First-principles data

ScHfCu4Ga2 (P4/mmm) by DFT (r2SCAN) => reflectivity R(λ = 589 nm) 67.91 %, n(589 nm) 2.004, imaginary part of the refractive index at 589 nm 3.995, n(193 nm) 1.322, imaginary part of the refractive index at 193 nm 2.390
GaIn3N2Sb2 (Pm) by r2SCAN+rVV10 => reflectivity R(λ = 589 nm) 57.81 %, n(589 nm) 2.531, imaginary part of the refractive index at 589 nm 3.395, n(193 nm) 1.251, imaginary part of the refractive index at 193 nm 1.945
SrCaFeGeO6 (F-43m) by DFT (PBEsol) => reflectivity R(λ = 589 nm) 38.12 %, n(589 nm) 1.959, imaginary part of the refractive index at 589 nm 1.977, n(193 nm) 2.085, imaginary part of the refractive index at 193 nm 0.672
AgF3 (C2/m) by rev-vdW-DF2 (remark: doubtful: a missing or small moment may come from starting with too little spin, or none) => reflectivity R(λ = 589 nm) 30.43 %, n(589 nm) 2.754, imaginary part of the refractive index at 589 nm 1.320, n(193 nm) 1.105, imaginary part of the refractive index at 193 nm 0.028